Simulation summary

sodium interstitial in hydrogenated SiCN glass, 39 at.% hydrogen, Fermi level at the middle of the band gap
functional: r²SCAN+rVV10 on r²SCAN geometries
remark: not checked against measurements; the glass is a bond-switching model
minimum-energy charge state q: 1 e

silicon carbide [P6<sub>3</sub>mc], Si-site V at the Si-core 30° partial (Shockley type, basal plane), 4H polytype, Burgers vector 1/3⟨1-100⟩, line along ⟨11-20⟩, glide plane (0001), core structure: glide set, with its core atoms paired along the line, one defect per 12.3 Å of line
functional: HSE06 on r²SCAN geometries
remark: not checked against measurements
equilibrium charge state q at the dislocation core for E<sub>F</sub> = E<sub>VBM</sub> + E<sub>g</sub>/2: 0.00 e
lowest-formation-energy charge state in the bulk crystal, E<sub>F</sub> at midgap: 0.00 e
(+1/0) transition level above the bulk valence band maximum for the defect at the dislocation core: 0.83 eV
(0/-1) transition level above the bulk valence band maximum for the defect at the dislocation core: 1.90 eV
+1/0 charge-state transition energy in the bulk crystal, away from the dislocation, referenced to the bulk valence band edge: 1.05 eV
0/-1 charge-state transition energy in the bulk crystal, away from the dislocation, referenced to the bulk valence band edge: 1.96 eV